Computed values

Within r2SCAN meta-GGA, Sn₃Ba₈GeP₈ (#1) is found to have a formation energy referenced to the P21/c phases of Ba₂GeP₂ and Ba₂SnP₂ of 4.596 meV per atom.
Within vdW-DF2, an Ag_Cd center in stannite copper cadmium germanium selenide (substitution level 1/5) (remark: doubtful: it includes the strain energy of another functional's geometry) is found to have a substitutional energy of 0.82 eV.
Within BEEF-vdW, Ti₈Ge₄AlSnPb₂ (#12) (remark: doubtful: it includes the strain energy of another functional's geometry) is found to have a formation energy referenced to the P2/m phases of Ti₄Ge₂SnPb and Ti₄Ge₂AlPb of -1.956 meV per atom.
Within BLYP, a Li_Zn center (site 4 of 5) in Zn₅Mg₃S₅Se₃ (#6) (substitution level 1/10) (remark: doubtful) is found to have a net magnetic moment of the simulation cell (spin only) of 0.126 Bohr magnetons and a max. atomic spin moment ms of 0.033 Bohr magnetons.
Within DFT (PBEsol), a neutral V_Ir center in intermetallic Ti₂Ir₂Sn (#127) (relative to the pure elements, supercell of 30 atoms) is found to have a formation energy of 2.34 eV.
the (001) intermetallic AuCu₃In surface (#74) (slab thickness = 19.1 Å) was studied in DFT-LDA, where its WF equals 4.51 eV.
Within WC, V2MoAu (P4/mmm) is found to have a DOS within ~0.2 eV of EF of 1.129 states/eV per atom and a mean carrier speed at the Fermi energy of 2.651 10⁵ m/s.
The (010) facet of cadmium gallium bismuth sulfide (CdGa₄Bi₄S) (#160) (slab thickness = 4.4 Å) was studied in DFT (PBEsol), where its surface energy γ equals 0.31 J m-2.
Within r2SCAN+D3(BJ), a Se_Te center (6-fold site) in Te₄O₉ (#148) (substitution level 1/8) is found to have an a of 9.231 angstrom, a c-axis lattice parameter of 14.36 angstrom, an average distance from the dopant site to its 6 nearest neighbors of 1.814 angstrom and a change in average atomic volume of -2.663 %.
Within HSEsol, the (001) surface of YAgSe2 (P-421m) (4.3 Å film) is found to have an E_vac − E_VBM of 6.50 eV.
Within DFT (PBEsol), sodium gallium telluride (NaGaTe₂) (#122) is found to have a theoretical largest energy gap near the Fermi level of 1.451 eV and a theoretical energy gap between occupied and unoccupied states of 1.451 eV.
An Ir_Ni center (site 2 of 7) in palladium nickel germanide (PdNi₇Ge₄) (#6) (substitution level 1/14) was studied in DFT (PBEsol), where its substitutional energy equals 0.31 eV.